DFT results

compound & symmetry & case & method & remark & result \\
\hline
Fe2PtAu & - & (110) film, about 8 Å thick, with Cu for the outermost Au & PBEsol & - & mean distance to the nearest neighbour 2.571 Å; height between the outermost atoms 5.602 Å; distance from a replaced site to the nearest atom of the rest of the film 2.579 Å \\
Cd$_4$Hg$_6$Se$_4$Te$_5$S & Pm, no. 6 & - & PBEsol & - & energy of mixing from Cd2Hg3Se2Te3 and Cd2Hg3Se2S3 in the R3m structure -5.353 meV/atom \\
In$_4$GaAs$_5$ & Cm, no. 8 & point defect V$_{\mathrm{As}}^{0}$ (site 5 of 5), 30-atom cell & LDA & - & calculated gap between filled and empty levels 0.000 eV \\
SrZnBiH (11$\bar{2}$0) & P3m1, no. 156 & 9.0 Å film & HSE12 & - & electron affinity 2.54 eV \\
CuAuO$_2$ & P6$_3$/mmc, no. 194 & - & PBEsol+DMFT & - & largest lasting moment of a d shell in the paramagnet 0.676 μB; largest instantaneous moment of a d shell 0.972 μB \\
Ti$_2$Sn$_2$SSe$_7$ & P1, no. 1 & point defect V$_{\mathrm{Se}}^{0}$ (site 4 of 5), 36-atom cell, from the pure elements & r2SCAN+D3(BJ) & doubtful: it includes the strain energy of another functional's geometry & formation energy 0.80 eV \\
MoPd$_8$ & I4/mmm, no. 139 & - & HSE06 & - & density of states within about 0.4 eV of the Fermi level 0.554 states/eV per atom \\
FeNi6 & Immm & - & PBEsol & - & net magnetic moment 0.88 μB per atom \\
ScTlGeCl$_6$ (11$\bar{2}$0) & P312, no. 149 & 10.0 Å film & HSEsol & - & electron affinity 3.02 eV \\
B$_5$N$_4$P & I$\bar{4}$m2, no. 119 & - & r2SCAN & - & calculated widest gap near the Fermi level 0.766 eV; calculated gap between filled and empty levels 0.766 eV \\
Ti$_4$IrAu (110) & P4/mmm, no. 123 & 8.6 Å film & LDA & doubtful: it includes the strain energy of another functional's geometry & surface energy 2.53 J/m² \\
La$_2$Au$_4$GaSi$_3$ & P$\bar{4}$m2, no. 115 & - & rVV10 & - & density of states within about 0.4 eV of the Fermi level 0.371 states/eV per atom \\
MgAg$_2$GeTe$_4$ (100) & I$\bar{4}$2m, no. 121 & 9.5 Å film & HSE06 & - & mean distance to the nearest neighbour 2.631 Å; distance between the film's outermost nuclei 9.712 Å; shortest distance between two atoms 2.545 Å \\
Sc$_3$SiN & P4/mbm, no. 127 & - & HSE06 & doubtful: it includes the strain energy of another functional's geometry & formation energy -1.21 eV per atom \\
RuCoAl2 & Pmm2 & neutral Al vacancy (next to 6 Al, 2 Co and 6 Ru), 24-atom cell & HSE06 & - & density of states within about 0.4 eV of the Fermi level 0.423 states/eV per atom \\
Sr$_3$CaAu$_2$Zn$_6$ & Pm, no. 6 & - & PBEsol & doubtful: the cell and its end members may not have kept one structure & energy of mixing from Ca2AuZn3 and Sr2AuZn3 in the Cm structure 1.124 meV/atom \\
Sc2Ru12P7 & P-6 & S substituting for P (7-fold site), 1 in 14 & PBEsol & - & density of states within about 0.4 eV of the Fermi level 0.486 states/eV per atom \\
Hf$_5$ZrFeAs$_2$ & Amm2, no. 38 & - & PET-OMat-S (machine-learned potential) & - & formation energy -0.61 eV per atom \\
Sn$_2$PtSe$_6$ & R$\bar{3}$, no. 148 & two-dimensional structure, 2 layers & HSEsol & - & electron affinity 4.66 eV \\
Co$_8$FeRu$_5$Ni$_2$ & I$\bar{4}$2m, no. 121 & - & PBEsol & - & density 10.66 g/cm³; mean distance to the nearest neighbour 2.486 Å; lattice constant a 5.014 Å; lattice constant c 14.26 Å; mean distance from Fe to its 12 nearest neighbours 2.502 Å; mean distance from Ru to its 12 nearest neighbours 2.515 Å \\
Hf2NiSi2 & P4/mbm & - & BLYP & - & density of states within about 0.4 eV of the Fermi level 0.394 states/eV per atom \\
Ni$_2$In$_3$ & P$\bar{3}$m1, no. 164 & point defect Sc$_{\mathrm{Ni}}$, 8.33% Sc & HSE06 & - & density of states within about 0.4 eV of the Fermi level 0.265 states/eV per atom \\
KAg$_2$PSe$_4$ & I$\bar{4}$2m, no. 121 & - & r2SCAN & - & mean electron effective mass 0.19 electron masses \\
In$_6$Te$_4$Se$_3$S & P1, no. 1 & - & PET-OMat-S (machine-learned potential) & - & volume 28.9 Å³ per atom \\
In$_5$NAs$_3$Sb (11$\bar{2}$0) & R3m, no. 160 & 4.2 Å film & SG4 & - & electron affinity 3.63 eV \\
BaSrCrNbO$_6$ & F$\bar{4}$3m, no. 216 & - & r2SCAN & not the ground state & bulk modulus 178 GPa \\
HfTe$_4$ & P4/mcc, no. 124 & - & HSE06 & doubtful: it includes the strain energy of another functional's geometry & formation energy -0.61 eV per atom \\
Cr4Sn & I4/m & - & PBEsol & - & density of states within about 0.4 eV of the Fermi level 0.750 states/eV per atom \\
ZrIn$_3$ (100) & I4/mmm, no. 139 & 8.4 Å film & MS-B86bl & doubtful: it includes the strain energy of another functional's geometry & surface energy 1.17 J/m² \\
Ir$_6$Fe$_3$Ni$_5$ & Amm2, no. 38 & - & PBEsol & - & volume 12.2 Å³ per atom \\
SrScAs & P4/nmm & (100) surface, 14.9 Å film & MS-B86bl & - & work function 3.05 eV \\
RhPd & P3m1, no. 156 & - & optB88-vdW & - & density of states within about 0.2 eV of the Fermi level 1.711 states/eV per atom; mean Fermi velocity 2.761 10⁵ m/s \\